DFT results

[HSE06] CdGeN₂ (cadmium germanium nitride) [I4̄m2]: formation energy = 0.9 eV/atom